Calculated properties

vanadium molybdenum carbide VMoC in P3m1, No. 156, C self-interstitial (C_i)
functional: r²SCAN
binding energy of a single interstitial C atom: -0.37 eV
ΔV on adding one C atom: 4.4 Å³
C-induced change in net cell magnetic moment (one atom added): 0.00 μ_B

Mg3HgTe4 in P-43m, neutral Te vacancy, Te-rich
functional: r2SCANh
defect formation enthalpy ΔH_f: 2.75 eV

FeB-type HfB in Pnma, dilute Cr solute
functional: LDA
solution energy of Cr on the Hf site: 1.22 eV
solution energy of Cr on the Hf site at saturation: 1.37 eV
ΔV per Cr-for-Hf substitution: -8.5 Å³

(10-10)-oriented Ta5Si3N surface in P6_3/mcm, No. 193
functional: RPA, on RPBE's structures
CO adsorption energy (RPA): -1.71 eV